Within vdW-DF2, the Sr-La-Ag-Zn compound SrLaAgZn [#6] is found to have a theoretical band gap of 0.00 eV.

The (110) surface of AuGa [Pnma] (9.3 Å film) was studied in hybrid DFT (HSE06), where its theoretical band gap equals 0.00 eV. In the lab, bulk AuGa (B31, Pnma) shows a band gap of 0 eV (a metal, no gap).

Within hybrid DFT (HSE06), the (11-20) surface of Pt-Ni-Cu compound PtNi2Cu3 [#187] (3.9 Å thick film) is found to have a theoretical band gap of 0.00 eV.

The (010) surface of Sr-Ag compound Sr4Ag [#43] (3.8 Å thick film) was studied in hybrid DFT (HSE06), where its theoretical band gap equals 0.00 eV.

Within DFT (LDA), the (10-11) surface of Ba2SeH2 [#164] (6.9 Å thick film) is found to have a theoretical band gap of 1.82 eV.

The (110) surface of Sb3Te2Se2 [C2/m] (12.2 Å film) was studied in hybrid DFT (HSE06), where its theoretical band gap equals 0.00 eV.

Within HSEsol, a 2D slab of SnH2F2 [#4] (2-layer slab) is found to have a theoretical band gap of 4.96 eV.

Within DFT (PBEsol), the (10-11) surface of Cu7In6 [R-3m] (13.3 Å film) is found to have a theoretical band gap of 0.00 eV.

Within DFT (r2SCAN), the (101) surface of Mg4NbRh5 [P4/mmm] (12.2 Å film) is found to have a theoretical band gap of 0.00 eV.

Within r2SCAN+SOC, the (010) surface of La3NTeSe [#11] (4.2 Å thick film) is found to have a theoretical band gap of 0.00 eV.

yttrium molybdenum tungsten sulfide (Y5MoWS12) [#5] was studied in DFT (LDA), where its theoretical band gap equals 0.00 eV.

The (110) surface of KF [Pm-3m] (9.0 Å film) was studied in WC (remark: doubtful: the pseudopotential, basis or grid may have caused an error), where its theoretical band gap equals 5.74 eV. Experiment gives bulk KF (rocksalt, Fm-3m) a band gap of 10.7 eV.

the Ni-Cu-Al compound Ni2CuAl4 [#160] was studied in hybrid DFT (HSE06), where its theoretical band gap equals 0.00 eV.

the Ba-Sr-Mg-Bi compound BaSrMg2Bi4 [#107] was studied in DFT (r2SCAN), where its theoretical band gap equals 0.00 eV.

The (100) surface of MgZnSe2 [Pmn21] (10.2 Å film) was studied in HLE17, where its theoretical band gap equals 3.13 eV.

Ca2Pt2Pd2P3 [I-4m2] was studied in vdW-DF3-opt2, where its theoretical band gap equals 0.00 eV.